Simulation summary

Compound  Symmetry  System  lab value  Functional  Remark  Result
LiCdBO<sub>3</sub> (lithium cadmium borate)  P-1  -  -  r2SCAN+D3(BJ)-ATM  -  direction-averaged optical dielectric constant 3.118; static refractive index n(0) averaged over directions 1.766
LuInTe<sub>2</sub>  R3m  -  -  PET-OMAD-S (machine-learned potential)  without LO-TO splitting  highest Γ-point phonon frequency 130 cm-1
Ba<sub>6</sub>SeTe<sub>3</sub>S<sub>2</sub>  C2  -  -  PET-MAD-S 1.6 (machine-learned potential)  -  bulk modulus B<sub>0</sub> 36 GPa
Ta<sub>2</sub>V  P4/nmm  lattice parameters set to Ta<sub>2</sub>Mo values  -  HSE06 hybrid DFT  without LO-TO splitting  highest Γ-point phonon frequency 239 cm-1
CsIF<sub>6</sub> (cesium hexafluoroiodate(V))  R-3  biaxially strained by +1% in the (10-10) plane  -  HISS  -  calculated band gap 5.80 eV
γ-indium monoselenide  R3m  +3% strain along [1-100], no Poisson relaxation  -  r2SCAN+D3(BJ)  -  average nearest-neighbor distance ⟨d<sub>NN</sub>⟩ 2.656 Å; min. In–1NN distance 2.656 Å; longest In–neighbour distance in the first coordination sphere 2.795 Å
Ca2TiPbO6  Fm-3m  -  -  rSCAN  -  hole effective mass m<sub>h</sub>* harmonically averaged over directions 1.174 m₀
Ga<sub>3</sub>Al<sub>3</sub>P<sub>5</sub>As  P3m1  -  -  HSE06 hybrid DFT  -  calculated minimum direct band gap 2.320 eV
ZrTiClF<sub>5</sub>  I4mm  -  -  HSE06 hybrid DFT  not the ground state  calculated band gap 1.96 eV
Au<sub>5</sub>Sn  R32  under uniaxial strain of +0.75% in the [0001] direction  unstrained Au5Sn (R32): band gap = 0 eV (a metal, no gap)  r2SCAN meta-GGA  -  calculated band gap 0.00 eV
K<sub>4</sub>Cu<sub>3</sub>Ag  Pmm2  -  -  PET-OMAD-S (machine-learned potential)  -  Voigt–Reuss–Hill shear modulus 6.15 GPa; E<sub>Hill</sub> 16.10 GPa; maximum zone-centre vibrational frequency of the computational cell 251.7 cm-1; isotropic Poisson ratio (VRH) 0.309; v<sub>L</sub> (polycrystal) 2.731 km s⁻¹; polycrystalline shear wave velocity 1.435 km s⁻¹
Cd<sub>3</sub>Pt<sub>4</sub>Li  I4/mmm  -  -  optB86b-vdW  -  density of states N(E) averaged over approximately E<sub>F</sub> ± 0.2 eV 0.313 states/eV per atom
CsMg<sub>4</sub>PAs<sub>2</sub>  P4/mmm  at 4.5 gigapascals  -  MACE-MPA-0 (machine-learned potential)  -  minimum optical phonon frequency ω<sub>min</sub> at the Γ point (imaginary modes negative) 68.62 cm-1
spinel Fe<sub>2</sub>PbO<sub>4</sub>  -  -  -  WC  not the ground state  density of states N(E) averaged over approximately E<sub>F</sub> ± 0.4 eV 0.749 states/eV per atom; spin polarization around the Fermi energy -23.56 %; max. atomic spin moment m<sub>s</sub> 3.797 μB
WMoIrAl  F-43m  -  -  HSE06 hybrid DFT  -  calculated band gap 0.00 eV
Ba<sub>2</sub>SbBr  P4/mmm  -  -  AM05  -  density of states N(E) averaged over approximately E<sub>F</sub> ± 0.2 eV 0.041 states/eV per atom; Voigt–Reuss–Hill shear modulus 16.18 GPa; E<sub>Hill</sub> 40.78 GPa; elastic stiffness c11 46.18 GPa; elastic stiffness c12 25.70 GPa; elastic stiffness c13 4.96 GPa
PtRh2Al4  Cmmm  -  -  DFT (PBEsol)  -  volume per atom 14.8 Å³/atom
SnP (tin monophosphide)  Cm  -  -  HSE06 hybrid DFT  doubtful  calculated band gap 0.24 eV
NaLi<sub>2</sub>BiBr<sub>6</sub>  R-3  -  -  HSE06 hybrid DFT  -  calculated band gap 4.23 eV
BaAg4Sb2  R-3m  -  -  r2SCAN meta-GGA  without LO-TO splitting  highest Γ-point phonon frequency 135 cm-1
PbSn3Se3S  Amm2  -  -  SOGGA11  -  calculated band gap 0.00 eV
Ba<sub>2</sub>Ga<sub>2</sub>O<sub>5</sub>  Imma  -  -  PBEsol+D3(BJ)  -  calculated band gap 1.33 eV
D022 niobium trialuminide  -  -  -  LAK  doubtful: it includes the strain energy of another functional's geometry  formation enthalpy -0.50 eV per atom
Al<sub>2</sub>S<sub>3</sub> (aluminum sulfide)  Imm2  -  Al2S3 (α, P61): band gap = 4.1 eV (300 K)  r2SCAN meta-GGA  -  calculated band gap 2.46 eV